DFT results

compound & space group & case & method & calculated smallest direct gap [eV] & median energy of the optical transitions [eV] \\
\hline
BaSrNH & P6$_{3}$mc & in the BaCaNH lattice & HSE06 hybrid DFT & 2.233 & 5.677 \\